conversion of one Mo(CH2CHCH2)4(g) with 6 HCHO(g) to Mo(s), releasing 6 C2H2(g), 6 CO(g) and 10 H2(g) by RPBE//rev-vdW-DF2 (remark: this method missed its lab check, putting depositions too far uphill) → ZPE-uncorrected reaction energy (electronic energies only) 13.80 eV, ΔG_rxn (200 °C, each gas at 1 bar) 1.20 eV, ΔG_rxn (300 °C, each gas at 1 bar) -0.93 eV, ΔG_rxn (400 °C, each gas at 1 bar) -3.09 eV
reaction 1/2 [Al(N(CH3)2)3]2(g) + RhCp(CO)2(g) → RhAl(s) + CpH(g) + 3 CH3NCH2(g) + 2 CO(g) + H2(g) by optB88-vdW//rev-vdW-DF2 (remark: this method missed its lab check, putting depositions too far uphill) → ZPE-uncorrected reaction energy (electronic energies only) 4.65 eV, ΔG_rxn (200 °C, each gas at 1 bar) 0.03 eV, ΔG_rxn (300 °C, each gas at 1 bar) -0.81 eV, ΔG_rxn (400 °C, each gas at 1 bar) -1.64 eV
reaction Ir(acac)(CO)2(g) + 1/2 SiH4(g) → Ir(s) + 1/2 SiH3OC(CH3)(CHC(CH3)(O))(g) + 2 CHCOH(g) + 1/2 CO2(g), acac: acetylacetonate by rev-vdW-DF2 (remark: this method missed its lab check, putting depositions too far uphill) → ZPE-uncorrected reaction energy (electronic energies only) 4.82 eV, ΔG_rxn (200 °C, each gas at 1 bar) 3.46 eV, ΔG_rxn (300 °C, each gas at 1 bar) 3.20 eV, ΔG_rxn (400 °C, each gas at 1 bar) 2.93 eV
reaction TaCp(CO)4(g) + Si2H6(g) → TaSi2(s) + 5/2 C2H4(g) + 4 CO(g) + 1/2 H2(g) by rev-vdW-DF2 (remark: this method missed its lab check, putting depositions too far uphill) → ZPE-uncorrected reaction energy (electronic energies only) 2.01 eV, ΔG_rxn (200 °C, each gas at 1 bar) -1.34 eV, ΔG_rxn (300 °C, each gas at 1 bar) -2.04 eV, ΔG_rxn (400 °C, each gas at 1 bar) -2.73 eV
reaction Ti(CH3)2Cp2(g) + 7/2 [Al(N(CH3)2)3]2(g) → Al3Ti(s) + 2 Al(N(CH3)2)2(CH3)(g) + 2 AlCp(g) + 17 CH3NCH2(g) + 17/2 H2(g) by rev-vdW-DF2 (remark: this method missed its lab check, putting depositions too far uphill) → ZPE-uncorrected reaction energy (electronic energies only) 32.84 eV, ΔG_rxn (200 °C, each gas at 1 bar) 10.26 eV, ΔG_rxn (300 °C, each gas at 1 bar) 6.26 eV, ΔG_rxn (400 °C, each gas at 1 bar) 2.26 eV
reaction W((CH3)3CN)2(N(CH3)2)2(g) + 5 SiH2I2(g) → WSi2(s) + 2 CH3C(CH2)CH3(g) + 2 CH3NCH2(g) + 3 SiI2(g) + 2 H2(g) + 2 NH3(g) + 4 HI(g) by rev-vdW-DF2 (remark: this method missed its lab check, putting depositions too far uphill) → ZPE-uncorrected reaction energy (electronic energies only) 7.75 eV, ΔG_rxn (200 °C, each gas at 1 bar) 1.07 eV, ΔG_rxn (300 °C, each gas at 1 bar) -0.20 eV, ΔG_rxn (400 °C, each gas at 1 bar) -1.48 eV
the reaction 11/3 CoAl(s) + Co(CO)3(NO)(g) → 4/3 Al2O3(s) + AlN(s) + 14/3 Co(s) + 3 C(s) by RPBE//rev-vdW-DF2 (remark: this method missed its lab check, putting depositions too far uphill) → ZPE-uncorrected reaction energy (electronic energies only) -11.39 eV, ΔG_rxn (200 °C, each gas at 1 bar) -9.62 eV, ΔG_rxn (300 °C, each gas at 1 bar) -9.27 eV, ΔG_rxn (400 °C, each gas at 1 bar) -8.91 eV
reaction Co(acac)2(g) + 2 SiH2I2(g) → CoSi2(s) + 2 CH3CCH(g) + 2 HCHO(g) + 2 CO(g) + H2(g) + 4 HI(g), acac: acetylacetonate by RPBE//rev-vdW-DF2 (remark: this method missed its lab check, putting depositions too far uphill) → ZPE-uncorrected reaction energy (electronic energies only) 8.25 eV, ΔG_rxn (200 °C, each gas at 1 bar) 1.69 eV, ΔG_rxn (300 °C, each gas at 1 bar) 0.51 eV, ΔG_rxn (400 °C, each gas at 1 bar) -0.66 eV
reaction Ti(CH3CH(CH3)O)4(g) + 2 SiH2I2(g) → TiSi2(s) + 4 CH3C(CH3)O(g) + 2 H2(g) + 4 HI(g) by rev-vdW-DF2 (remark: this method missed its lab check, putting depositions too far uphill) → ZPE-uncorrected reaction energy (electronic energies only) 7.82 eV, ΔG_rxn (200 °C, each gas at 1 bar) 2.13 eV, ΔG_rxn (300 °C, each gas at 1 bar) 1.13 eV, ΔG_rxn (400 °C, each gas at 1 bar) 0.13 eV
reaction Ru(C6H6)(tmm)(g) + 2 CH3OH(g) → Ru(s) + 5 C2H4(g) + 2 CO(g), tmm: trimethylenemethane by r2SCAN+rVV10//rev-vdW-DF2 (remark: this method missed its lab check, putting depositions too far uphill) → ZPE-uncorrected reaction energy (electronic energies only) 3.04 eV, ΔG_rxn (200 °C, each gas at 1 bar) -0.54 eV, ΔG_rxn (300 °C, each gas at 1 bar) -1.20 eV, ΔG_rxn (400 °C, each gas at 1 bar) -1.85 eV
the reaction [ScBr3]2(g) → 2 ScBr3(s) by RPBE//rev-vdW-DF2 (remark: this method missed its lab check, putting depositions too far uphill) → ZPE-uncorrected reaction energy (electronic energies only) -0.47 eV, ΔG_rxn (200 °C, each gas at 1 bar) 0.73 eV, ΔG_rxn (300 °C, each gas at 1 bar) 0.97 eV, ΔG_rxn (400 °C, each gas at 1 bar) 1.20 eV
reaction Rh(EtCp)(CO)2(g) + 16 H2O(g) → Rh(s) + 9 CO2(g) + 41/2 H2(g) by RPBE//rev-vdW-DF2 (remark: this method missed its lab check, putting depositions too far uphill) → ZPE-uncorrected reaction energy (electronic energies only) 6.10 eV, ΔG_rxn (200 °C, each gas at 1 bar) -3.66 eV, ΔG_rxn (300 °C, each gas at 1 bar) -4.95 eV, ΔG_rxn (400 °C, each gas at 1 bar) -6.28 eV